Computed values

We ran LDA on the ordered AlP0.6Sb0.4(100) surface (Imm2) (8.1 Å thick film) and found that its theoretical smallest direct gap is 1.139 eV.

When a slab model of the (11-20) surface of Ta4SnC2P (thickness t ≈ 8 Å (ordered-cell indices), Ge substitution at the outermost Sn sites) is calculated with optB88-vdW, the work function is 4.49 eV.

When the Cd5S3SeTe(010) surface (Imm2) (6.4 Å thick film) is calculated with BEEF-vdW, the ionization energy is 5.45 eV.

When the HfPdZn4(101) surface (P4/mmm) (11.5 Å thick film) is calculated with HISS, the work function is 4.16 eV.